DFT (r2SCAN) predicts that V$_{3}$Ti$_{2}$C$_{3}$N$_{2}$ [#139] has a net magnetization of 0.00 μ_B/atom. the learned potential PET-MAD predicts that LuY<sub>2</sub>P<sub>3</sub> [#164] has a MLIP energy of the lowest competing structure found relative to the crystal (both relaxed with the same MLIP) of 3 meV atom⁻¹. hybrid DFT (HSE06) predicts that CuAgI$_{2}$ [#111] has a computed energy band gap of 2.59 eV. r2SCAN+U gives RuScNi$_{2}$O$_{6}$ [#146] a net magnetization of 0.30 μ_B/atom. r2SCAN+rVV10 predicts that USbAs [I4/mmm] has a net magnetization of 0.00 μ_B/atom. DFT (r2SCAN) predicts that V$_{3}$BC [#63] has an incompressibility of 259 GPa. DFT (r2SCAN) predicts that antiperovskite IrMn$_{3}$N has a net magnetization of 0.00 μ_B/atom. DFT (r2SCAN) gives Fe$_{2}$CuNa$_{2}$O$_{6}$ [#1] a maximum local magnetic moment of 3.75 μ_B, a magnetic polarization J of 0.00 T and an energy gain of the FM state over the most stable alternative spin configuration of -54 meV per magnetic atom. DFT (r2SCAN) gives KCuZr2S4 [R-3m] a computed energy band gap of 0.00 eV. DFT (r2SCAN) predicts that Y4NiGa12 [Im-3m] has a ρ$_{calc}$ of 6.70 g/cm3, a formation energy with respect to competing phases of 30 meV atom⁻¹, an E$_{coh}$ of 3.84 eV per atom and a Fermi-level density of states of 0.17 per eV per atom. DFT (r2SCAN) gives VTiH$_{4}$ [#123] (no spin) an atomic volume of 6.6 Å³ per atom. DFT (r2SCAN) predicts that Ni$_{3}$Li$_{5}$O$_{8}$ [#12] has an enthalpy of formation of -1.61 eV per atom. r2SCAN with independent particles and HSE06's gap, at long wavelengths predicts that In$_{2}$MgSiP$_{4}$ [#31] (gap: HSE06, wavelength: 589, thickness: 500) has a static refractive index in the independent-particle approximation of 2.87 and a static birefringence Δn (IPA) of 0.059. DFT (r2SCAN) gives scandium niobate [#88] (no spin) an atomic volume of 10.9 Å³ per atom. DFT (r2SCAN) predicts that SnPbS$_{3}$ [#11] has an atomic volume of 26.1 Å³ per atom. DFT (r2SCAN) gives ScNiCsTe$_{3}$ [#63] an enthalpy of formation of -1.00 eV per atom.